Computed values

[DFT (r2SCAN)] Ti2Pd2AlSb [I-42d, no. 122], (110) surface plane, thickness t = 6.4 Å: calculated band-gap energy = 0.00 eV
[HSE06+D3(BJ)] TaTi2Sn2Se10 [C2/m, no. 12], 2D slab, N = 2 layers: calculated band-gap energy = 0.00 eV